Simulation summary

A nanosheet of ScSbSeTe2 was studied in PW91 (remark: doubtful), where its ionization energy equals 5.82 eV.
A nanosheet of ordered WS1.5Se0.5 (space group Cm) (3L) was studied in DFT (PBEsol) (remark: doubtful), where its ionization energy equals 5.41 eV.